Calculated properties

* Cd2Fe(PO4)2 in P-1: r2SCAN+U average net Bader charge per Cd atom 1.43 e, average net Bader charge per Fe atom 1.50 e, average net Bader charge per P atom 3.87 e, average net Bader charge per O atom -1.51 e
* vanadium tungsten bromide (V2WBr12) in C2/m: r2SCAN+U+rVV10 formation energy per atom -0.75 eV atom⁻¹
* intermetallic NbVPd in P-1: r²SCAN partial DOS of Nb 4d states at E_F per eV and Nb atom 0.76, partial DOS of V 3d states at E_F per eV and V atom 1.16, partial DOS of Pd 4d states at E_F per eV and Pd atom 0.30
* cesium potassium tin chloride (Cs2KSn2Cl7) in I4/mmm: r2SCAN+rVV10 CBM effective mass 0.37 mₑ